First-principles data

| formula | space group | theory | result |
|---|---|---|---|
| MgRbF3 | Cmcm, orthorhombic | r2SCAN+rVV10, for its lowest face | surface energy 0.24 J/m²; ionisation energy of the face 6.28 eV |
| V8Lu12C19 | R-3m, rhombohedral | r2SCAN | bulk modulus 179 GPa |